OOH on O-precovered Mo(110) (10.7 O/nm²), periodic surface cell of 1.12 square nanometres
functional: rev-vdW-DF2
remark: this method missed its lab check on clean surfaces; a bond is so stretched that an adsorbate may be little more than its pieces; a pose with a barely broken bond is lower; includes a transfer of charge that depends on the cell, and is probably overstated; an adsorbed state may be short-lived; the layer has a lower arrangement that the search missed
formation energy relative to H₂O(g) and H₂(g): 1.85 eV

ordered Hf₀.₅Zr₀.₅O₂ (Pc, no. 7), titanium–yttrium defect pair (Ti_{Hf}–Y_{Hf}), polar orthorhombic phase, Hf and Zr in alternate (001) planes, charge 0, spin 1/2, about C1 symmetry, nucleus: O with 1 Ti at 1.87 Å, 1 Zr at 2.25 Å and 1 Y at 2.55 Å, 2.26 Å from the atom with the most spin
functional: PBEsol on HSE06 geometries
remark: a lower, rearranged state exists
isotropic ¹⁷O hyperfine constant A_iso: -27.9 MHz
electron–nuclear dipolar coupling constant T for ¹⁷O (A∥ = A_iso + 2T): -52.3 MHz
¹⁷O quadrupole coupling constant: -4.87 MHz
atomic spin population (Voronoi partitioning): 0.347 electrons

h-BN (P63/mmc), Mg on B's site, at the measured lattice, charge 0, spin 1/2, about C1 symmetry, nucleus: B with 3 N at 1.43 to 1.45 Å, 1.43 Å from the atom with the most spin
functional: HSE
e²qQ/h for ¹¹B: 3.61 MHz
η_Q: 0.24
atomic spin population (Voronoi partitioning): 0.006 electrons
atomic s spin population ρ_s (PAW sphere): -0.002 electrons

InGaZnO₄, primary O recoil, layered, Ga/Zn-ordered structure, axes b < a < c, bonded to 3 In and 1 Zn, 182-atom cell at 0 K, kicked along [0.04 1 0.49], 31° from pointing at a bonded neighbour, on a line that passes 1.1 Å from the O atom 2.6 Å ahead
functional: r2SCAN molecular dynamics
maximum PKA displacement at a recoil energy of 11.9 eV: 1.19 angstrom
maximum PKA displacement at a recoil energy of 17.2 eV: 2.27 angstrom

HfN (Fm3̄m, no. 225), Sn in solid solution, chemical potentials bounded by the elemental phases or spontaneous vacancy formation, competing compounds not considered
functional: RPBE on r2SCAN geometries
remark: the same calculation in r2SCAN missed its lab check
equilibrium activation energy Q for diffusion via Hf vacancies in the Hf-rich limit, measured from its lowest-energy site: 4.09 eV
activation energy for N-vacancy-mediated diffusion at equilibrium under Hf-rich conditions, referenced to the most stable site: 4.06 eV
activation energy for Hf-vacancy-mediated diffusion at equilibrium under N-rich conditions, referenced to the most stable site: 3.33 eV
equilibrium activation energy Q for diffusion via N vacancies in the N-rich limit, measured from its lowest-energy site: 6.36 eV

o-HfO₂ (Pca2₁, no. 29), oxygen–oxygen defect pair (Oᵢ–Oᵢ), q = -1, S = 1/2, approximately C1 symmetry
functional: DD-PBE0 on HSE06 geometries
remark: this charge is never the stable one; the electron may be partly the host's own
total spin population on the Hf atoms: -0.01 electrons
total spin population on the O atoms: 1.01 electrons

a-In–Ga–Zn–O with cation ratio In:Ga:Zn = 2:1:3, Zn atom (bonded to 4 O; 3.82 Å from the defect) at interstitial H (charge -1; as H on metal; nearest metals Ga at 1.6 Å, Zn at 1.9 Å, Zn at 3.1 Å, In at 3.2 Å and In at 3.3 Å)
functional: HSE06 on r2SCAN geometries
remark: such values missed their lab check; a learned potential made the glass; usually not the lowest form at this charge; includes a lasting rearrangement of the glass
⁶⁷Zn quadrupole coupling constant (C_Q): 31.2 MHz

2nd TS for Si-N cleavage with H₂F₃⁻(aq) as the etching species and the Si(CH₃)₂(NH₂)-NHSiH₃ cluster standing in for SiCN, 3 further explicit waters, etchant at 1 mol/L, associative path; at this point: H transfer
functional: B3LYP-D4/C-PCM
Si–N distance to the leaving group: 1.838 angstrom
imaginary frequency (absolute value): 954 cm^-1

amorphous In-Ga-O with In:Ga = 1:2, O atom (neighbours Ga at 1.86 Å (which has 4 O), In at 2.02 Å (4 O), In at 2.34 Å (5 O); 1.7 Å from the defect) at an O vacancy (charge +2; the missing O was bonded to 2 In and 1 Ga; nearest metals In at 1.6 Å, Ga at 2.6 Å, In at 2.6 Å, Ga at 3.1 Å and Ga at 3.6 Å)
functional: r2SCAN with a full core hole
remark: such values missed their lab check; a learned potential made the glass; includes a lasting rearrangement of the glass
oxygen K-edge absorption threshold shift ΔE relative to the same atom in the absence of the defect: 0.44 eV
E_centroid(with defect) − E_centroid(without defect) for the same atom's O K-edge absorption: 0.31 eV

gaseous GeCl3OC(CH3)(O)
functional: ωB97X-D3(BJ)
dipole moment μ: 2.49 D

w-AlN with 6.25% O on the anion sublattice and 2.08% compensating vacancies on the cation sublattice, (0001) film at +2% biaxial strain, Al47N45O3 cell, uniform polarization reversal through the layered hexagonal structure
functional: r2SCAN+rVV10
spontaneous polarization P_s (half the switched charge along c): 121.4 μC cm⁻²
mean displacement of the anion sublattice relative to the cation sublattice: 1.096 angstrom
mean effective charge of an anion over its switching displacement: -2.94 e

Ru(acac)3(ads) → Ru(acac)2(ads) + acac(ads) on NH-precovered Ru(0001) (5.7 NH/nm²), 1.59 nm² cell, acac: acetylacetonate
functional: rev-vdW-DF2
remark: this method missed its lab check on clean surfaces' barriers; the barrier may be far too high, as the path may not begin at the reactant's lowest pose; DFT didn't follow the whole path
E_a from the adsorbed reactant: 0.71 eV

bulk AlAs (F-43m) in which 3.12% of the arsenic sites are occupied by germanium (impurity density 6.8×10²⁰ cm⁻³), periodic neutral impurities, r2SCAN lattice of the undoped host, spin-orbit coupling neglected
functional: TASK on r2SCAN geometries
remark: not checked against measurements
number of valence-band holes per acceptor: 1

monoclinic ZrO₂ (P2₁/c, no. 14), niobium–hydrogen defect pair (Nb_{Zr}–Hᵢ), q = -1, S = 1/2, approximately C1 symmetry
functional: HSE
total spin population on the H atoms: 0.00 electrons
total spin population on the Nb atoms: 0.79 electrons
total spin population on the O atoms: 0.17 electrons
total spin population on the Zr atoms: 0.04 electrons

a-In–Ga–Zn–O with cation ratio In:Ga:Zn = 1:1:2, Ga atom (with a share of the trapped electrons; neighbours O at 1.94, 1.98 and 2.00 Å; nearest metal Zn at 2.49 Å; 4.29 Å from the defect) at interstitial H (charge -1; as a hydroxyl; nearest metals Zn at 2.4 Å, Zn at 2.5 Å, Zn at 2.6 Å, Zn at 2.7 Å and In at 2.8 Å)
functional: r²SCAN
remark: not checked against measurements; a learned potential made the glass; it may ionize in a larger cell; metals trap two of the electrons, and in HSE06 such forms are almost never as stable as charge +1; without the cell's charged background, about 0.2 eV higher per unit of positive charge; with the core hole its sign may differ
initial-state gallium 1s core-electron binding energy minus its mean value in the film without defects: 0.00 eV
initial-state contribution to the Ga 1s binding energy shift, referenced to the same atom with no defect present: -0.18 eV

otherwise H-passivated Ge(110) surface, reaction GeCl3* + H* → GeCl2* + HCl(g) (elimination from an adsorbed fragment; the group's Cl leaves with the other site's H) at two bonded surface atoms (Ge-GeCl3 and Ge-H), 1.36 nm² simulation cell
functional: rev-vdW-DF2//r2SCAN+rVV10
remark: not checked against measurements
reaction energy ΔE_r to the isolated products: 1.63 eV
energy of reaction to the adsorbed products (desorption not included): 1.43 eV
desorption energy E_des (gaseous product): 0.20 eV

gas-phase EI fragmentation pathway AuCl(PF₃) + e⁻ → Au(PF₃) + Cl⁺ + 2e⁻
functional: CCSD(T)//ωB97X-D3(BJ)
remark: not checked against measurements
thermodynamic energy threshold E_thr at 0 K: 17.40 eV

interstitial Hf in amorphous Si₃N₄, total cell charge +2, mean over cells of the lowest-energy site
functional: r²SCAN
remark: this method missed its lab check; a learned potential made the glass; the guest binds to a flaw of the glass in some cells
d_min(Hf–X), X = any neighbouring atom: 2.04 angstrom

SiBrI* → SiI* + Br* on Si-terminated ZrSi₂(021) (c < a < b)
functional: rev-vdW-DF2
remark: not checked against measurements
ΔE_rxn (species adsorbed separately): -0.97 eV

Si vacancy with added 4 H near the interface of HfO2/SiO2 on Si(001), 3.0 Å inside the Si from interface 1, where its top (001) surface meets SiO₂
functional: r²SCAN
remark: one site in one model; shallow levels aren't counted
most stable charge state over the full Si bandgap: 0.00 e

α-cristobalite SiO2(101) with 4.9 single silanols per nm², band of the umbrella of CH3 bonded to N (one mode per cell) at the reacting site before the step O-Hf(C5H5)(NMe2)(OH)* + H2O → O-Hf(C5H5)(OH)2* + HNMe2 (earlier: HfCp(NMe2)3 binds at O-H and loses NMe2 as HNMe2, then H2O replaces the grafted group's NMe2 with OH, releasing HNMe2), 1.6 nm² cell
functional: rev-vdW-DF2
remark: not checked against measurements
I_IR per cell (E ⊥ surface): 0.0 km/mol

tantalum substituted for tungsten at the (112)[11̄0] symmetrical tilt grain boundary in C11b-structured WSi₂, energetically preferred site, 0.82 nm² of boundary area per solute atom
functional: r²SCAN
solute-to-nearest-Si distance for the Ta solute: 2.60 angstrom
solute-to-nearest-W distance for the Ta solute: 3.39 angstrom
Ta solute Voronoi volume: 15.9 Å³

lone Hf adatom at a step of Pt(100) whose edge runs along a close-packed row
functional: r2SCAN+rVV10
remark: this method missed its lab check on barriers; the adatom is metastable, as it's lower once it enters or rearranges the surface; the program warned about an electronic state
hopping activation energy on the upper side of the step, on the terrace: 1.646 eV
migration barrier along the step bottom, by hopping: 0.884 eV
downhill hopping barrier across the step, from the upper edge: 1.991 eV
Ehrlich–Schwöbel barrier via hopping (saddle-point energy at the step minus that on the terrace): 0.711 eV
E_a for step descent by exchange (initial state at the upper step edge): 0.476 eV
Ehrlich–Schwoebel barrier for exchange (step-descent saddle energy minus terrace saddle energy): -0.804 eV

NiGa (Pm3̄m, no. 221), cleavage along the (111) plane, interlayer spacing 0.83 Å at the cut, Ga termination on one face and Ni on the other
functional: r²SCAN
rigid decohesion energy at an opening of 0.15 Å: 0.105 J m-2
rigid decohesion energy at an opening of 0.3 Å: 0.339 J m-2
rigid decohesion energy at an opening of 0.45 Å: 0.632 J m-2
rigid decohesion energy at an opening of 0.55 Å: 0.840 J m-2
rigid decohesion energy at an opening of 0.6 Å: 0.946 J m-2
rigid decohesion energy at an opening of 0.8 Å: 1.361 J m-2

amorphous In-Zn-O with In:Zn = 1:5, Zn atom (bonded to 4 O at 1.92 to 2.04 Å), quenched structure 4, no defects
functional: HSE06 on r2SCAN geometries
remark: such values missed their lab check; a learned potential made the glass
⁶⁷Zn quadrupole coupling constant (C_Q): 23.3 MHz

the aqueous equilibrium [WO2(C2O4)(OH)2]²⁻ + C2H2O4 ⇌ [WO2(C2HO4)(C2O4)(OH)]²⁻ + H2O, ligand, in any protonation state: oxalate
functional: ωB97M-V/SMD//B3LYP-D4 with no outer waters
remark: not checked against measurements, and ωB97M-V/SMD's mean absolute error on binding constants is 9.3 log units
base-10 logarithm of the equilibrium constant at 25 °C: 5.8
ΔG°_rxn(25 °C): -33.1 kJ mol⁻¹

Ti₂N (P4₂/mnm, no. 136), cleavage along the (101) plane, anti-rutile-type structure, cut between atomic planes 1.05 Å apart, with Ti outermost on both sides
functional: r²SCAN
remark: not checked against measurements; r2SCAN probably overstates the clean faces' magnetism
relaxed work of separation W_sep in the 1×1 surface cell (both surfaces combined): 5.10 J m-2
ideal work of separation W_sep to create two unrelaxed surfaces: 5.45 J m-2
critical cleavage stress σ_c for rigid separation: 38.4 GPa
crack opening at the maximum of the traction–separation curve: 0.53 angstrom
rigid decohesion energy per bond crossing the cleavage plane: 2.43 eV

trigonal YOF, barium substitutional on yttrium (Ba_{Y})
functional: r2SCAN with HSE06 band edges + a polaron self-interaction correction
remark: a charge may not be stable; the host's gap may be too narrow; the carriers probably lie mostly on the host's atoms; this method missed its lab check
(−/0) acceptor level above the valence band: 1.51 eV
(−/0) acceptor level below the conduction band: 5.12 eV

rutile GeO2 (P42/mnm), Ir on Ge's site, charge +1, spin 1, about D2h symmetry, nucleus: O with 2 Ge at 1.91 Å and 1 Ir at 1.92 Å, 1.92 Å from the atom with the most spin, mean of 2 alike
functional: HSE
isotropic ¹⁷O hyperfine constant A_iso: -3.35 MHz
electron–nuclear dipolar coupling constant T for ¹⁷O (A∥ = A_iso + 2T): -7.80 MHz
¹⁷O quadrupole coupling constant: 7.02 MHz
η_Q: 0.45
atomic spin population (Voronoi partitioning): 0.123 electrons
atomic s spin population ρ_s (PAW sphere): 0.001 electrons

C–SiH₃ bond scission in cyclo[CH(SiH₃)CHCHCHCH]* giving (Cp)* + SiH₃* on Ni/Si-terminated NiSi(010) (lattice axes b < a < c)
functional: harmonic transition-state theory on r2SCAN+rVV10//rev-vdW-DF2
remark: the same calculation in rev-vdW-DF2 missed its lab check on barriers; a pose with a barely broken bond is lower
log10(k_rev/s⁻¹) at 300 °C, per site at unit coverages: 0.4

F adatom on V(110)
functional: GGA-PBEsol
remark: the same calculation in r2SCAN+rVV10 missed its lab check on barriers
lowest hopping diffusion barrier: 0.218 eV

otherwise H-covered AlN(0001), reaction InCH3(g) + NH2* → NH(InH(CH3))* (insertion in a surface bond) at a surface Al atom, H on three top atoms in four, a neighbouring Al bears H, 1.00 nm² cell
functional: HSE06-D3(BJ)//r2SCAN+rVV10
remark: not checked against measurements; a higher saddle may lie on the way; a lower path may exist; the path was followed in a higher electronic state; the surface rearranged as it relaxed
barrier height referenced to the adsorbed state: 3.10 eV
transition-state energy relative to the separated reactants: 0.42 eV
reverse barrier: 1.93 eV